Simulation summary

Calculations on a neutral Mo vacancy defect (site 4 of 5) in monoclinic TaMo₇N₈ (Cm) (32-atom supercell) with PBEsol yield a density of states within about 0.4 eV of the Fermi level of 0.423 states/eV per atom.

Calculations on a (100)-oriented surface of tetragonal RbCuFCl₂ (I4/mcm) (t_film = 3.6 Å) with HSE06 yield a work function of 6.14 eV.

With HSE06, we obtain for Si substituting for P (site 1 of 8) in monoclinic ordered Ga₀.₆₂₅Al₀.₃₇₅P (Pm) (1 in every 16 substituted) a calculated gap between filled and empty levels of 0.000 eV.

Calculations on a neutral Sc vacancy in YSc2RhAl3Si2 (Amm2) (36-atom cell) with HSE06 yield a density of states within about 0.4 eV of the Fermi level of 0.200 states/eV per atom.

Calculations on a neutral Zn vacancy defect (site 2 of 5) in monoclinic CdZn₅SSe₅ (Cm) (36-atom supercell) with r²SCAN yield a mean outward shift of the defect site's first shell of neighbours of -0.027 Å and a largest shift of a host atom of 0.086 Å.

Calculations on neutral B in an interstitial position in triclinic Ag₄Al₃ (P1) (28-atom supercell, Al-rich conditions) with HSE06 (remark: doubtful: it includes the strain energy of another functional's geometry) yield a defect formation energy of 1.11 eV.

Calculations on Zn substituting for Bi in Bi2CuO4 (P4/ncc) (1 in 8) with BEEF-vdW (remark: not the ground state; doubtful: it includes the strain energy of another functional's geometry) yield a substitution energy of 0.89 eV.

With r²SCAN, we obtain for a neutral Sc antisite on the Al site (6-fold site) in orthorhombic Sc₃CoAl₅ (Amm2) (36-atom supercell) a density of states within about 0.4 eV of the Fermi level of 0.507 states/eV per atom.

With r²SCAN, we obtain for a (001)-oriented surface of orthorhombic V₂MoGe₆ (C222) (t_film = 6.6 Å) (remark: doubtful: it includes the strain energy of another functional's geometry) a surface energy of 1.39 J/m².

Calculations on a two-dimensional crystal of hexagonal ordered In₀.₅Ga₀.₅S (P6₃mc) (1L) with vdW-DF-cx yield a mean electron mass of 0.21 electron masses.

With MS-B86bl, we obtain for hexagonal La₃Sc₂Ge₃ (P6₃/mcm) a density of states within about 0.4 eV of the Fermi level of 0.993 states/eV per atom.

With PBEsol, we obtain for RbKCl2 (Fm-3m) a hole mass (harmonic mean over directions) of 1.329 m_e, a shear modulus (Hill average) of 11.27 GPa, a Young's modulus (Hill average) of 28.83 GPa, an elastic constant C11 of 48.96 GPa and an elastic constant C12 of 8.18 GPa. Experiment gives K0.5Rb0.5Cl (alloy, rock salt, Fm-3m) a shear modulus of 8.34 GPa (300 K, Hill average from single-crystal constants, resonance).

Calculations on monoclinic MgNi₆In₅ (C2/m) with SevenNet-l3i5 (machine-learned potential) yield an energy of formation of -0.15 eV per atom.

Calculations on the (11-20) surface of BaYPt2P2 (P-3m1) (8.2 Å film) with WC (remark: doubtful) yield a density of states within about 0.2 eV of the Fermi level of 0.695 states/eV per atom.

With HSE06, we obtain for a neutral La vacancy defect (site 1 of 7) in monoclinic La₇RuPt₄ (Cm) (36-atom supercell, elemental reference states) (remark: doubtful: it includes the strain energy of another functional's geometry) a defect formation energy of 2.40 eV.

Calculations on a neutral Mg antisite on the La site in trigonal MgLaNi₂Si₂ (P3̄m1) (24-atom supercell) with r²SCAN+SOC yield a density of states within about 0.4 eV of the Fermi level of 0.525 states/eV per atom.

With HSE06+D3(BJ), we obtain for CoO2 (R-3m) (remark: doubtful) a calculated band gap of 2.39 eV.

Calculations on the (110) surface of Ti4TaRu3Al2 (P4mm) (6.4 Å film) with BEEF-vdW yield a work function of 4.58 eV.

With PBEsol, we obtain for a neutral Bi interstitial in CaLa2Bi9 (P4/mmm) (24-atom cell, from the pure elements) a defect formation energy of 2.03 eV.

With r²SCAN+rVV10, we obtain for a sheet of NiCO5 (P1) (2 layers) a mean distance to the nearest neighbour of 1.357 Å, a height between the outermost atoms of 9.275 Å and a mean spacing of the layers of 5.591 Å.

Calculations on Ga substituting for Zn (site 2 of 3) in orthorhombic Ba₂Zn₄In₃Sn (C222) (1 in every 12 substituted) with r²SCAN yield a density of states within about 0.4 eV of the Fermi level of 0.368 states/eV per atom.

Calculations on TaVGe (P-62m) with r²SCAN yield a density of states within about 0.4 eV of the Fermi level of 0.361 states/eV per atom, a spin polarisation near the Fermi level of -18.10 %, a shear modulus (Hill average) of 107.0 GPa, a Young's modulus (Hill average) of 270.8 GPa, an elastic constant C11 of 326.9 GPa and an elastic constant C12 of 124.9 GPa.

Calculations on hexagonal GeSi₅ (P6₃mc) with HSE06 yield a calculated widest gap near the Fermi level of 0.971 eV and a calculated gap between filled and empty levels of 0.971 eV.

With OFR2, we obtain for a two-dimensional crystal of trigonal As (P3̄m1) (4 ML) a calculated smallest direct gap of 1.088 eV. As measured, bulk As (black arsenic, Cmce) has a band gap of 0.3 eV (direct, bulk).